compound  symmetry  theory  remark  energy of mixing ΔE_mix (reference states: Ba₅Ta₄O₁₅ and Sr₅Ta₄O₁₅, both in space group P3̄m1) [meV atom⁻¹]
Ba2Sr3Ta4O15  P3m1  DFT-PBEsol  doubtful: the cell and its end members may not have kept one structure  2.208